Calculated properties

When ZrTiSn₂S₈ (space group C2/m, no. 12) (-2.4% (001) biaxial strain) is calculated with BLYP, the calculated direct band gap is 0.164 eV.
We ran HSE06@PBE on TaNbO₅ (space group P2₁/m, no. 11) and found that its calculated energy band gap is 4.13 eV.
When La2Si2O7 (space group Fd-3m) is calculated with MACE-MPA-0+D3(BJ) (machine-learned potential), the lowest zone-center optical phonon frequency (negative if imaginary) is 53.51 cm-1.
We ran DFT-PBE on Pb₄Sn₃Te₇ (space group C2/m, no. 12) (+3% [100] uniaxial strain) (remark: doubtful: the gap is so narrow that the bands may be inverted) and found that its me* is 0.13 m_0.
We ran DFT-PBEsol on calcite-type gallium orthoborate (space group R3̄c, no. 167) (+3% (0001) biaxial strain) and found that its direction-averaged in-plane stress σip (positive for tension) is 13.69 GPa.
When ordered Ge₀.₇₅Si₀.₂₅ (space group P4̄m2, no. 115) is calculated with DFT-PBE, the C33 is 117.8 GPa, the C44 is 61.31 GPa, the Voigt-Reuss-Hill Poisson ratio ν_VRH is 0.200, the empirical Vickers hardness estimate is 7.648 GPa, the vL (polycrystal) is 5.513 km/s and the transverse acoustic velocity vT in polycrystalline form is 3.376 km/s.
We ran MACE-MPA-0 (machine-learned potential) on ScInAlN₃ (space group P3m1, no. 156) and found that its B0 is 205 GPa.
We ran HSE06@PBE on PbCdSe₂ (space group P3m1, no. 156) and found that its calculated direct band gap is 1.648 eV.